With PET-OMat-S (machine-learned potential), we obtain for monoclinic AlMnB [C2/m, #12] (+3.6% biaxial strain in the (001) plane, other dimensions held) a strain-induced change in total energy of 27.63 meV/atom and an average in-plane stress (tensile positive) of 10.45 GPa.

Calculations on Ga3NAs2 [I-4m2] (+1.6% biaxial strain in the (001) plane, other dimensions held) with r2SCAN yield a strain-induced change in total energy of 6.357 meV/atom and an average in-plane stress (tensile positive) of 3.323 GPa.

With PET-OMat-S (machine-learned potential), we obtain for orthorhombic AlCuAgPt [Pmmm, #47] (+0.75% shear strain between [010] and [100]) a strain-induced change in total energy of 0.227 meV/atom and a shear stress of 0.634 GPa.

With PBEsol, we obtain for monoclinic Sn₂SrRb₂S₄ [C2/m, #12] (-1% biaxial strain in the (001) plane) a strain-induced change in total energy of 1.138 meV/atom and an average in-plane stress (tensile positive) of -0.580 GPa.

With PET-OMat-S (machine-learned potential), we obtain for ilmenite-type NbLiO₃ [R3̄, #148] (+0.75% uniaxial strain along [1-100]) a strain-induced change in total energy of 0.243 meV/atom and a σ (uniaxial, tension positive) of 0.921 GPa.

Calculations on HfMnCoPt [Pmmm] (+1% biaxial strain in the (001) plane, other dimensions held) with MACE-MPA-0 (machine-learned potential) yield a strain-induced change in total energy of 3.917 meV/atom and an average in-plane stress (tensile positive) of 4.128 GPa.

With MACE-MPA-0 (machine-learned potential), we obtain for GaIn3N2Sb2 [Pm] (-1.2% uniaxial strain along [001]) (remark: doubtful: it relaxed to a cell whose proportions differ from the given one's by over 8%) a strain-induced change in total energy of 0.443 meV/atom and a σ (uniaxial, tension positive) of -0.481 GPa.

Calculations on orthorhombic AlCu₅Ni₆ [Immm, #71] (+1% uniaxial strain along [010]) with PET-OMat-S (machine-learned potential) yield a strain-induced change in total energy of 0.219 meV/atom and a σ (uniaxial, tension positive) of 0.658 GPa.

With PET-OMAD-S (machine-learned potential), we obtain for Hg8SeTe7 [Pmm2] (-1.2% biaxial strain in the (001) plane) a strain-induced change in total energy of 0.850 meV/atom and an average in-plane stress (tensile positive) of -0.348 GPa.

Calculations on tetragonal SnTiBa₂O₆ [P4/mmm, #123] (+0.75% uniaxial strain along [001]) with r2SCAN yield a strain-induced change in total energy of 0.491 meV/atom and a σ (uniaxial, tension positive) of 1.829 GPa.

With PBEsol, we obtain for Ga5As2Sb3 [I-4m2] (+0.8% uniaxial strain along [110]) a strain-induced change in total energy of 0.293 meV/atom and a σ (uniaxial, tension positive) of 0.515 GPa.

With PBEsol, we obtain for Sn4Si3Ge [P3m1] (+1.5% biaxial strain in the (0001) plane, other dimensions held) a strain-induced change in total energy of 5.075 meV/atom and an average in-plane stress (tensile positive) of 2.078 GPa.

With PET-OMAD-S+D3(BJ) (machine-learned potential), we obtain for monoclinic Ga₂Sr₃As₄ [C2/c, #15] (+0.8% biaxial strain in the (100) plane) a strain-induced change in total energy of 1.012 meV/atom and an average in-plane stress (tensile positive) of 0.792 GPa.

With PBEsol, we obtain for LaAuPb [P63mc] (+0.75% shear strain between [1-100] and [0001]) a strain-induced change in total energy of 0.201 meV/atom and a shear stress of 0.326 GPa.

Calculations on tetragonal InNiMg₅ [P4/mmm, #123] (+1.5% biaxial strain in the (001) plane, other dimensions held) with PET-OMat-S (machine-learned potential) yield a strain-induced change in total energy of 3.030 meV/atom and an average in-plane stress (tensile positive) of 1.503 GPa.

With r2SCAN, we obtain for a two-dimensional (2D) nanosheet of Ti₂ZrHfSe₈ (+0.5% uniaxial strain in its plane, at right angles to a shortest lattice vector) a strain-induced change in total energy of 0.169 meV/atom and a uniaxial stress (tension positive) of 0.355 N/m.

With PBEsol, we obtain for Fe4NiGa2 [R-3m] (-0.75% biaxial strain in the (0001) plane) (remark: doubtful) a strain-induced change in total energy of 1.902 meV/atom.

Calculations on Cd3SSe2 [P3m1] (+2.4% uniaxial strain along [0001]) with PBEsol yield a strain-induced change in total energy of 2.900 meV/atom and a σ (uniaxial, tension positive) of 1.547 GPa.

Calculations on trigonal PtSnTiS₆ [P3m1, #156] (+0.8% biaxial strain in the (0001) plane) with r2SCAN+rVV10 yield a strain-induced change in total energy of 1.468 meV/atom and an average in-plane stress (tensile positive) of 1.479 GPa.

With CHGNet 0.3.0+D3(BJ) (machine-learned potential), we obtain for trigonal GaAgP₂Se₆ [P3̄1c, #163] (+1% biaxial strain in the (0001) plane) (remark: doubtful: it relaxed to a cell whose proportions differ from the given one's by over 8%) a strain-induced change in total energy of 0.649 meV/atom and an average in-plane stress (tensile positive) of 0.392 GPa.

With r2SCAN, we obtain for monoclinic AlInPSb [P2₁/m, #11] (+2% biaxial strain in the (001) plane) (remark: doubtful) a strain-induced change in total energy of 4.386 meV/atom.

Calculations on tetragonal Al₄GaN₅ [I4̄, #82] (+1% uniaxial strain along [110]) with PBEsol yield a strain-induced change in total energy of 0.768 meV/atom and a σ (uniaxial, tension positive) of 2.409 GPa.

With PBEsol, we obtain for tetragonal MnCuSrGe₂ [I4̄m2, #119] (+3% uniaxial strain along [001]) a strain-induced change in total energy of 3.857 meV/atom and a σ (uniaxial, tension positive) of 2.306 GPa.

Calculations on orthorhombic Hg₃CdTe₄ [Pmn2₁, #31] (-2.25% biaxial strain in the (001) plane, other dimensions held) with PBEsol yield a strain-induced change in total energy of 11.31 meV/atom and an average in-plane stress (tensile positive) of -2.386 GPa.